Calculated properties

an O vacancy near the interface of amorphous Y2O3 on amorphous SiO2, 0.7 Å into the amorphous Y2O3 from interface 1, total charge 0, reaction: the O vacancy + H2 → 2 H on its cations; r2SCAN+rVV10 (remark: one path at one site in one model; the H2 is bound to the site; the start is hardly a minimum; not checked against measurements); energy of the initial state relative to the neutral site alone and H2 in the gas 0.69 eV
Y adatom on bare GaN(10-10); r2SCAN+rVV10 (remark: the adatom is metastable, as it's lower once it enters or rearranges the surface); distance to the nearest N atom (at its lowest site) 2.18 Å; height above the clean surface's outermost atom (at its lowest site) 1.67 Å; Bader charge (at its lowest site) 1.54 e; magnitude of its Hirshfeld spin moment (at its lowest site) 0.01 μB
manganese at the coincidence-lattice interface of rhodium (111) with the oxygen-terminated (0001) face of α-quartz SiO₂, substituting for Rh 1.4 Å from the interface plane, towards the SiO2, one solute atom per 0.81 nm², matched at 13:4 surface cells, rotated by 13.9°, SiO2 strained by -1.5% and -1.5%; r2SCAN (remark: not checked against measurements; an idealized interface, with no sites tried inside the SiO2); segregation energy from a substitutional site in bulk Rh (negative if bound) -1.67 eV
near-interfacial nitrogen vacancy in the HfO₂/GaN(0001) system, 1.5 Å into the GaN from interface 1, the Ga face, (0001), of GaN against HfO2, total charge +2, reaction: H in the N vacancy → the vacancy + H on a nearby anion; HISS (remark: one path at one site in one model; an end point may not be fully relaxed; the path dips below its start; the reactants have a lower arrangement; not checked against measurements); forward barrier 2.26 eV
amorphous HfO₂ surface with F at an areal density of 6.7 atoms/nm², surface F atom (bonded to Hf; 1.8 Å below the adsorbate-free surface's top heavy atom) beside intact adsorbed Mo(CO)6, surface coverage 0.84 nm⁻²; HSE06 ΔSCF on r2SCAN+rVV10 geometries (remark: its lab check passed, but had no case like this; one small patch, and a learned potential made the glass; the surface is metastable, as it has a lower form); core-level F 1s binding energy (from the vacuum level of the adsorbate-free surface, calibrated to one measured line) 690.26 eV
splitting of adsorbed SiBrCH₃ into adsorbed SiCH₃ and one bromine adatom on the silicon-terminated (210) face of HfSi (axis lengths b < c < a); optB88-vdW//rev-vdW-DF2 (remark: the same calculation in rev-vdW-DF2 missed its lab check; only an estimate, as no saddle converged; the top lies below the separated reactants or products); activation barrier from the adsorbed reactant 0.06 eV
gaseous BCl2(hmds), name: (bis(trimethylsilyl)amino)dichloroborane; G0W0@ωB97X-D3(BJ)//ωB97X-D3(BJ); binding energy of occupied level 1 (counted from the highest, with levels of like energy grouped) 9.7 eV; binding energy of occupied level 2 (counted from the highest, with levels of like energy grouped) 11.0 eV; binding energy of occupied level 3 (counted from the highest, with levels of like energy grouped) 11.1 eV; binding energy of occupied level 4 (counted from the highest, with levels of like energy grouped) 11.5 eV; binding energy of occupied level 5 (counted from the highest, with levels of like energy grouped) 11.8 eV; binding energy of occupied level 6 (counted from the highest, with levels of like energy grouped) 11.9 eV
dissociation of adsorbed SiH₂Cl₂ into SiH₂Cl* and Cl* on the Ru/Si-terminated (110) surface of CsCl-type RuSi at a Cl precoverage of 7.2 nm⁻², 0.97 nm² surface supercell; harmonic transition-state theory on optB88-vdW//rev-vdW-DF2 (remark: the same calculation in rev-vdW-DF2 missed its lab check on clean surfaces' barriers; the layer rearranges into a higher form than its reference, and a lower one may exist; the saddle has no imaginary mode on a rigid slab; the surface itself rearranges; the saddle is mainly another motion than the bond's breaking); log10 of the forward rate constant in s⁻¹ (200 °C) 6.0; log10 of the forward rate constant in s⁻¹ (300 °C) 7.2; log10 of the forward rate constant in s⁻¹ (400 °C) 8.1
W(110)/a-HfO₂/W(110) stack with 6.2 extra O atoms per nm², W atom (bonded to 1 N at 2.08 Å, 1 O at 2.37 Å and 6 W at 2.65 to 3.23 Å; bonded to the added N; in the electrode's outer plane) at N on O's site (1.3 Å outside the electrode's outer plane) in a stack; r2SCAN (remark: one small model of the interface; the stack has a lower, rebuilt form); Bader charge of W (ground state) 0.48 e
non-crystalline In-Ga oxide of metal composition In:Ga = 1:5, Ga atom (bonded to 5 O; 3.47 Å from the defect) at an O vacancy holding one H (charge -1; as H on metal; the missing O was bonded to 1 In and 2 Ga; nearest metals Ga at 1.3 Å, Ga at 2.0 Å, In at 2.2 Å, Ga at 3.5 Å and Ga at 3.6 Å); r2SCAN (remark: not checked against measurements; a learned potential made the glass; metals trap two of the electrons, and in HSE06 such forms are almost never as stable as charge +1; without the cell's charged background, about 0.2 eV higher per unit of positive charge; with the core hole its sign may differ); initial-state Ga 1s binding-energy shift (relative to its element's mean in the defect-free film) -0.18 eV; initial-state Ga 1s binding-energy shift (relative to the same atom without the defect) -0.14 eV
A-type La₂O₃, vacancy–Sr defect pair (VO–SrLa), most stable geometry for each charge state; DD-r2SCAN (remark: not checked against measurements); relaxation volume (charge +1, Fermi level at the valence band top) 0.8 Å³; relaxation volume (charge +1, Fermi level at the conduction band bottom) 1.3 Å³; slope of the formation energy with tensile biaxial strain in the (001) plane (charge +1, Fermi level at the valence band top) 1 meV/%; slope of the formation energy with tensile strain under uniaxial stress along [100] (charge +1, Fermi level at the valence band top) 0 meV/%
non-crystalline Ga-Zn oxide of metal composition Ga:Zn = 2:1, Ga atom (with a share of the trapped electrons; neighbours O at 1.88, 1.93 and 1.98 Å; H at 2.05 Å; nearest metal Ga at 2.42 Å; 1.47 Å from the defect) at an O vacancy holding one H (charge -1; as H on metal; the missing O was bonded to 3 Ga; nearest metals Ga at 1.5 Å, Ga at 1.7 Å, Ga at 2.1 Å, Zn at 3.6 Å and Ga at 3.6 Å); HSE06 ΔSCF on r2SCAN geometries (remark: not checked against measurements; a learned potential made the glass; metals trap two of the electrons; without the cell's charged background, about 0.2 eV higher per unit of positive charge); core-level Ga 2p binding-energy shift (relative to its element's mean in the defect-free film) -0.45 eV